* Ba$_{5}$Sb$_{2}$OSe [No. 123]: WC volume 36 Å³ per atom
* V$_{5}$Ru$_{3}$ [No. 123], biaxially strained by +0.75% in the (001) plane: rVV10 volume 14 Å³ per atom
* W$_{3}$MoO$_{12}$ [No. 107], uniaxially strained by +1.2% along [100]: PET-OMAD-S (machine-learned potential) volume 14 Å³ per atom
* PtNi$_{2}$In$_{4}$ [No. 166], uniaxially strained by -1.5% along [0001]: GGA-PBEsol volume 19 Å³ per atom